Calculated properties

Q: What does PET-OMat-S (machine-learned potential) give for the InAl3As4(11-20) surface (P3m1, No. 156) (6.1 Å film)?
A: The surface energy γ is 0.57 J m-2.

Task: estimate the r²SCAN result for Pb substituting for Ge (next to 6 Pd and 3 Sc) in ScPdGe (P31m) (1 in 9).
Answer: ΔE_sub 1.16 eV

Q: What does r²SCAN give for a neutral La vacancy (site 2 of 2) in La6P5S (C2/m) (36-atom cell)?
A: The avg. 1NN radial relaxation around the defect (+ outward, − inward) is 0.154 Å and the greatest distance moved by any host atom is 0.173 Å.

Q: What does r2SCAN+SOC give for Al-site Ge (Ge_Al) (13-fold site) in Rh2CuAl8 (C2/m, No. 12) (1 in 24)?
A: The DOS near EF (about ±0.4 eV) is 0.252 states/eV per atom.